First-principles data

[HSE06 + one-dimensional multiphonon theory] alpha-Al2O3, Cu on the Al site, total spin moment of 1 μB in the -1 charge state and 0 μB in the -2 charge state (remark: such values missed their lab check badly, and real capture can be far faster): electron-capture cross section of the -1 charge state at 300 K, direct multiphonon process = 9.3e-23 cm², electron-capture cross section of the -1 charge state at 150 K, direct multiphonon process = 6.2e-24 cm², electron-capture cross section of the -1 charge state at 450 K, direct multiphonon process = 6.6e-22 cm², nonradiative electron capture coefficient at 300 K, direct multiphonon emission, for a center initially in charge state -1 = 1.8e-15 cm³/s, E_a of the electron capture cross section around 300 K, defect initially in charge state -1 = 0.12 eV
[HISS + one-dimensional multiphonon theory with HSE06 coupling] zinc blende SiGe in F-43m, Ga on the Si site neighboring a vacancy on the Ge sublattice, ordered compound, not a random alloy, M_tot(q = 0) = 1 μB, M_tot(q = -1) = 2 μB (remark: the same atoms are lower as another defect; the spin is unsure; the carrier changes its orbital on the way; from an extrapolated curve; other routes probably dominate; such values missed their lab check badly, and real capture can be far faster): electron-capture cross section of the 0 charge state at 300 K, direct multiphonon process = 1.9e-21 cm², direct non-radiative multiphonon capture cross-section for holes at 300 K, defect initially in charge state -1 = 3.9e-17 cm²
[HSE06 + one-dimensional multiphonon theory] monoclinic ZrO2 in P2_1/c, Se on the O site, 3-fold Zr-coordinated O site, mean distance 2.09 Å, total magnetic moment 0 μB for q = +4 and 1 μB for q = +3, metastable configuration for q = +4 (remark: it has rearranged away from the named sites; one charge is never the lowest (negative U); the host also self-traps holes; the repulsion is overstated; such values missed their lab check badly, and real capture can be far faster): direct non-radiative multiphonon capture cross-section for holes at 300 K, defect initially in charge state +3 = 1.3e-21 cm², direct non-radiative multiphonon capture cross-section for holes at 150 K, defect initially in charge state +3 = 1.8e-23 cm², direct non-radiative multiphonon capture cross-section for holes at 450 K, defect initially in charge state +3 = 9.6e-21 cm², nonradiative hole capture coefficient at 300 K, direct multiphonon emission, for a centre initially in charge state +3 = 8.6e-15 cm³/s, E_a(σ_p) near 300 K, q = +3 before capture = 0.14 eV
[HSE06 + one-dimensional multiphonon theory] monoclinic InGaZnO4 in P2/m, Si on the Ga site neighboring interstitial F, ordered cations, spin moment of 2 μB in the +2 charge state and 1 μB in the +1 charge state (remark: the same atoms are lower as another defect; the pair isn't bound at some charges; from an extrapolated curve; other routes probably dominate; such values missed their lab check badly, and real capture can be far faster): electron-capture cross section of the +2 charge state at 300 K, direct multiphonon process = 2.1e-20 cm², electron-capture cross section of the +2 charge state at 150 K, direct multiphonon process = 6.9e-22 cm², electron-capture cross section of the +2 charge state at 450 K, direct multiphonon process = 2.6e-19 cm², nonradiative electron capture coefficient at 300 K, direct multiphonon emission, for a center initially in charge state +2 = 4.9e-13 cm³/s, E_a of the electron capture cross section around 300 K, defect initially in charge state +2 = 0.16 eV